DFT results

bilayer of GaSe-type Ga2SSe (S-Ga-Ga-Se from the bottom) on PtSe2 in AbC CaaC stacking, site order bottom to top, uppercase = anion, coherently strained layers
functional: r2SCAN+rVV10
remark: not checked against measurements
energy relative to AbC AbbA stacking: 73.52 meV per unit cell
interlayer spacing between the facing atomic planes: 3.844 Å
electrostatic potential step (vacuum above minus below): 281.6 mV

bilayer of GaSe-type GaInS2 (S-In-Ga-S from the bottom) on HfSe2 in AbC CaaC stacking, site order bottom to top, uppercase = anion, coherently strained layers
functional: LDA
remark: not checked against measurements
energy relative to AbC AbbA stacking: 71.46 meV per unit cell
interlayer spacing between the facing atomic planes: 3.530 Å
electrostatic potential step (vacuum above minus below): 439.5 mV

bilayer of GaSe-type GaInS2 (S-Ga-In-S from the bottom) on PtSe2 with its upper layer shifted 5/12 of the cell's long diagonal from AbC CaaC stacking, stacking written bottom first, anion sites capitalized, strained to a common cell, AbC AbbA stacking sits at 1/3
functional: r2SCAN+rVV10
remark: not checked against measurements
energy relative to AbC AbbA stacking: 10.83 meV per unit cell
interlayer spacing between the facing atomic planes: 3.165 Å
electrostatic potential step (vacuum above minus below): -299.5 mV